Computed values

Ba3TaTi2O9 (P4/mmm, #123), +1% uniaxial strain parallel to [110]
functional: PBE
density of states N(E) averaged over approximately E_F ± 0.4 eV: 0.189 states/eV per atom
spin polarization P close to the Fermi level: 18.61 %
strain energy per atom: 0.988 meV per atom
uniaxial stress σ (positive in tension): 2.508 GPa

PbSiGe2 (P-4m2, #115), -1.2% uniaxial strain parallel to [100]
functional: PET-OMat-S (machine-learned potential)
strain energy per atom: 0.814 meV per atom
uniaxial stress σ (positive in tension): -0.743 GPa

Ta2Nb2CuAgAl10 (I4/mmm, #139), (001) in-plane biaxial strain of +3%
functional: PBEsol
calculated VBM–CBM gap: 0.00 eV

LuBiTa2Se8 (Cm)
functional: PBEsol
average volume per atom: 27.5 Å³/atom

Ge3SiO8 (R-3), +1.2% biaxial strain in the (0001) plane
functional: PBEsol
static dielectric constant ε_0: 19.8

MgSnCSe (R3m, #160), -1.6% uniaxial strain parallel to [11-20]
functional: PBEsol
strain energy per atom: 1.204 meV per atom
uniaxial stress σ (positive in tension): -1.110 GPa

SnSi5C6 (P3m1, #156)
functional: LDA
conduction-band effective mass: 0.44 m₀

Mn5FeSn2 (Amm2, #38), at 5 GPa
functional: PBE
net magnetization: 1.21 μB/atom

4H-copper
functional: LDA
electronic DOS g(E_F): 0.298 states/eV per atom
avg. Fermi velocity v_F: 9.892 10⁵ m/s

MnFeCo3Ni3 (R-3m, #166), (0001) in-plane biaxial strain of +1.6%
functional: LDA
net magnetization: 1.31 μB/atom

B3AlP4 (P-4m2, #115)
functional: PBEsol
elastic modulus C33: 288.5 GPa
elastic modulus C44: 112.7 GPa
VRH Poisson's ratio: 0.200
empirically estimated Vickers hardness: 15.88 GPa
polycrystalline longitudinal sound velocity: 9.966 km s⁻¹
polycrystalline shear wave velocity: 6.106 km s⁻¹

Na4Mn4PAs3 (Pmm2, #25), FM spin arrangement
functional: r2SCAN
remark: doubtful: it includes the strain energy of another functional's geometry
enthalpy of formation: -0.39 eV atom⁻¹